Simulation summary

- Pd3Nb3Ti3ZrHf2 (space group Cmm2, #35): optPBE-vdW density of states within about 0.4 eV of the Fermi energy 1.007 states/eV per atom, alloy formation enthalpy from the P4mm parent compounds HfTiNbPd and ZrTiNbPd 0.310 meV per atom
- wurtzite BP: r2SCAN highest zone-center phonon frequency of the computed cell 815.4 cm-1
- Au2KRbSe2 (space group P-3m1, #164): optPBE-vdW mean atomic volume 29 Å³ per atom
- KCsH2S2 (space group Pm, #6), ε_biax = -2% in the (100) plane: PBEsol average high-frequency dielectric constant 3.000, mean long-wavelength refractive index 1.732